## SiO<sub>2</sub> on (001) silicon (model 2), Si atom (bonded to 4 Si at 2.34 to 2.39 Å; 2.3 Å from the defect's centre; 1.5 Å into the Si from the interface) at an O vacancy with added H (charge +1; 1.3 Å into the Si from the interface) in a stack
PBEsol ΔSCF on HSE06 geometries results
remark: atoms' shifts narrowly missed their lab check; one small model of the interface; the frozen core made Si's shifts 12% too large in test molecules
core-level Si 2p binding-energy shift (relative to the mean line inside the Si without the defect): 0.34 eV
initial-state part of the Si 2p shift (relative to the mean line inside the Si without the defect): 0.31 eV
final-state (screening) part of the Si 2p shift (relative to the mean line inside the Si without the defect): 0.03 eV

## beta-Si3N4 (P63/m), P on N's site, charge 0, on the N site with 3 Si at 1.73 to 1.74 Å, atom: Si with 3 N at 1.72 to 1.74 Å and 1 P at 2.10 Å, 2.1 Å from the defect
r2SCAN ΔSCF results
remark: such values missed their lab check; the frozen core may make Si's shifts 10 to 20% too large
core-level Si 2p binding-energy shift (relative to the perfect crystal): -0.69 eV
initial-state part of the Si 2p shift (relative to the perfect crystal): -0.41 eV
final-state (screening) part of the Si 2p shift (relative to the perfect crystal): -0.28 eV

## SiO<sub>2</sub>/4H-SiC(11-20), Si atom (bonded to 1 O at 1.65 Å and 3 C at 1.84 to 1.90 Å; 0.8 Å into the 4H-SiC from the interface) in a stack
PBEsol ΔSCF on HSE06 geometries results
remark: atoms' shifts narrowly missed their lab check; one small model of the interface; the frozen core made Si's shifts 12% too large in test molecules
core-level Si 2p binding-energy shift (relative to the mean line inside the 4H-SiC): 0.54 eV
initial-state part of the Si 2p shift (relative to the mean line inside the 4H-SiC): 0.21 eV
final-state (screening) part of the Si 2p shift (relative to the mean line inside the 4H-SiC): 0.33 eV

## amorphous HfO2 on amorphous SiO2, Si atom (bonded to 1 H at 1.59 Å and 4 O at 1.64 to 1.81 Å; bonded to the added H; 2.4 Å into the amorphous SiO2 from the interface) at interstitial H (charge -1; 0.9 Å into the amorphous SiO2 from the interface) in a stack
PBEsol ΔSCF on HSE06 geometries results
remark: atoms' shifts narrowly missed their lab check; one small model of the interface; the frozen core made Si's shifts 12% too large in test molecules; not converged with the cell's size
core-level Si 2p binding-energy shift (relative to the mean line inside the amorphous SiO2 without the defect): -0.38 eV
initial-state part of the Si 2p shift (relative to the mean line inside the amorphous SiO2 without the defect): 0.08 eV

## low quartz (silicon dioxide), F-P pair (F<sub>O</sub>–P<sub>Si</sub>), charge -2, atom: Si with 3 O at 1.67 to 1.72 Å, 1 F at 1.71 Å and 1 P at 2.44 Å, 1.2 Å from the defect
r2SCAN ΔSCF results
remark: such values missed their lab check; the frozen core may make Si's shifts 10 to 20% too large
core-level Si 2p binding-energy shift (relative to the perfect crystal): -2.70 eV
initial-state part of the Si 2p shift (relative to the perfect crystal): -1.91 eV
final-state (screening) part of the Si 2p shift (relative to the perfect crystal): -0.79 eV

## HfSiO<sub>4</sub>/Si(001) stack, Si atom (bonded to 3 Si at 2.37 to 2.42 Å; 0.0 Å from the defect's centre; 0.2 Å into the Si from the interface) at a Si dangling bond (backed by three Si) (charge -1; 0.2 Å into the Si from the interface) in a stack
r2SCAN ΔSCF on HSE06 geometries results
remark: atoms' shifts narrowly missed their lab check; one small model of the interface; the frozen core made Si's shifts 12% too large in test molecules
core-level Si 2p binding-energy shift (relative to the mean line inside the Si without the defect): -1.42 eV

## silicon, B-C pair (B<sub>Si</sub>–C<sub>i</sub>), charge -1, atom: Si with 1 B at 2.03 Å and 3 Si at 2.34 to 2.39 Å, 2.0 Å from the defect
r2SCAN ΔSCF results
remark: such values missed their lab check; one k-point can split like atoms by about 0.3 eV; the frozen core may make Si's shifts 10 to 20% too large
core-level Si 2p binding-energy shift (relative to the perfect crystal): -0.55 eV
initial-state part of the Si 2p shift (relative to the perfect crystal): -0.55 eV
final-state (screening) part of the Si 2p shift (relative to the perfect crystal): 0.00 eV

## Si<sub>4</sub>O<sub>5</sub>N<sub>2</sub>/Si(001) stack, Si atom (bonded to 3 O at 1.60 to 1.63 Å and 1 Si at 2.33 Å; 0.7 Å into the Si from the interface) in a stack
HSE06 ΔSCF results
remark: atoms' shifts narrowly missed their lab check; one small model of the interface; the frozen core made Si's shifts 12% too large in test molecules
core-level Si 2p binding-energy shift (relative to the mean line inside the Si): 1.96 eV